Calculated properties

Calculations on B1 LiF(100) grown on cubic HgF2(100) with r²SCAN+rVV10 yield a work of separation of 0.513 J/m², a shortest distance across of 1.95 Å and an interface dipole of -1.11 eV.

Calculations on Ti on CdS(0001) with r2SCAN meta-GGA yield an interface energy of -1.85 J/m².

Calculations on a cubic SrO(100)/orthorhombic GeSe(001) junction with r²SCAN+rVV10 with HSE06 band edges yield a valence offset (film less substrate) of -2.44 eV and a conduction offset (film less substrate) of 1.00 eV.

With GGA-PBEsol, we obtain for the (210) facet of Ti3P (No. 62) a work function of 3.6 eV.

With r²SCAN+rVV10 with HSE06 band edges, we obtain for F-43m CuBr(110) on P-4m2 AlInP2(112) [zincblende (110)], fit 2 a valence offset (film less substrate) of -0.0891 eV and a conduction offset (film less substrate) of -0.0888 eV.

Calculations on fcc Cu(100) grown on Cu3Au-type VIr3(100) with r²SCAN+rVV10 yield a work of separation of 4.19 J/m², a shortest distance across of 2.39 Å and a contact potential of -0.720 eV.

Calculations on MgZr3O (No. 221) with r2SCAN meta-GGA yield a net moment of 0.0 μB per atom.

With r2SCAN meta-GGA, we obtain for the (102) surface of HfNi4Be2Si2 (P4/mmm) (no spin) a surface energy of 2.1 J/m².

With HSE06 with r²SCAN's spin-orbit shift, we obtain for the 2D heterostructure PtSSe/ZrS2 a calculated lower sheet's gap of 1.98 eV and a calculated upper sheet's gap of 2.11 eV.

Calculations on a cubic Ba2MgWO6(100)/rock-salt NiO(100) junction with r²SCAN+rVV10 with HSE06 band edges yield a valence offset (film less substrate) of -1.51 eV and a conduction offset (film less substrate) of -1.85 eV.

Calculations on the junction between InAs1−xSbx (x = 0.1875) and In0.25Al0.75As0.3125Sb0.6875, coherently strained to (001)-oriented In0.75Al0.25As with HSE06 with spin–orbit coupling yield an electron barrier from the first layer into the second of 1.21 eV, a hole barrier from the first layer into the second of 0.0391 eV, a calculated first layer's gap of 0.111 eV and a calculated second layer's gap of 1.36 eV.

With r²SCAN+rVV10, we obtain for ε-GaSe(0001) grown on α-CaF2(111) a work of separation of 0.322 J/m², a shortest distance across of 3.34 Å and an interface dipole of -0.272 eV.

With r2SCAN meta-GGA, we obtain for Ni9AlGe2 (P4/mmm) an energy of formation of -0.3 eV per atom.

With r2SCAN meta-GGA, we obtain for Sc5Ti3Mo2B14C3 (No. 156) an energy of formation of -0.8 eV per atom.

With r²SCAN+rVV10, we obtain for orthorhombic TiGe2(111) grown on hexagonal ZnS(10-10) a shortest distance across of 2.31 Å and an interface dipole of -0.879 eV.

Calculations on Fm-3m BaO(100) on R-3m KDyS2(10-11) with r²SCAN+rVV10 with HSE06 band edges (remark: 4f levels left out) yield a valence offset (film less substrate) of 1.56 eV and a conduction offset (film less substrate) of 1.62 eV.